We ran r²SCAN on r²SCAN+rVV10 geometries on an isolated TiO2(100) slab of 6 cation planes built from the α-PbO2-like Pbcn phase (clean slab, indexed to a 4.5 × 5.5 × 4.9 Å bulk cell) (remark: not checked against measurements; these methods wrongly put other TiO2 phases below rutile) and found that its energy relative to the bulk rutile (P42/mnm) phase is 393.4 meV per cation and its energy of the crystal that it was cut from relative to the bulk rutile (P42/mnm) phase is -19.5 meV per cation.